SiMe3F adsorbed on a free monolayer of MoS2 (molecular adsorbate, areal density 0.72 nm⁻²) was studied in ωB97M-V//r2SCAN+rVV10 (remark: not checked against measurements), where its adsorption energy (negative if bound) equals -0.40 eV.
Within rev-vdW-DF2//r2SCAN+rVV10, ReO3Me adsorbed on hydroxylated α-Al2O3(0001), with 15.3 bridging OH per nm² (molecular adsorbate, areal density 0.73 nm⁻²) (remark: not checked against measurements) is found to have an adsorption energy (negative if bound) of -0.79 eV.
Within HSE06-D3//r2SCAN+rVV10, NH3 adsorbed on bare zinc-blende ZnS(110) (molecular adsorbate, areal density 0.82 nm⁻²) (remark: the same calculation in r2SCAN+rVV10 missed its lab check) is found to have an adsorption energy (negative if bound) of -1.29 eV.
Ti(OiPr)4 adsorbed on bare cubic TaN(100), distorted (molecular adsorbate, areal density 0.65 nm⁻²) was studied in rev-vdW-DF2 (remark: the same calculation in r2SCAN+rVV10 missed its lab check; the thin slab distorts; the surface is metastable, as it has a lower form), where its adsorption energy (negative if bound) equals -4.61 eV.
Ru(dmbd)(CO)3 adsorbed on Ru(10-11) (dmbd: 2,3-dimethylbutadiene) was studied in optB88-vdW//rev-vdW-DF2 (remark: the same calculation in rev-vdW-DF2 missed its lab check; some starts fell apart, so it may be short-lived), where its adsorption energy (negative if bound) equals -4.16 eV and its formation energy (against Ru(s), CH4(g), H2O(g) and H2(g)) equals 6.70 eV.
Within ωB97M-V//r2SCAN+rVV10, GaCl3 adsorbed on bare anatase TiO2(101) (coverage 0.86 per nm², intact) (remark: not checked against measurements; counts from the monomer, though the vapour can be largely dimers) is found to have an adsorption energy (negative if bound) of -2.22 eV.
Within rev-vdW-DF2, (CH3)3SiN(CH3)2 adsorbed on bare Cu(100) (molecular adsorbate, areal density 0.99 nm⁻²) (remark: the same calculation in r2SCAN+rVV10 missed its lab check) is found to have an adsorption energy (negative if bound) of -0.81 eV.
MeOH adsorbed on fluorinated monoclinic ZrO2(-111), with 18.0 F per nm² (molecular adsorbate, areal density 0.75 nm⁻²) was studied in HSE06-D3//r2SCAN+rVV10 (remark: not checked against measurements; the surface is metastable, as it has a lower form; a bond of the surface opens), where its adsorption energy (negative if bound) equals -1.28 eV.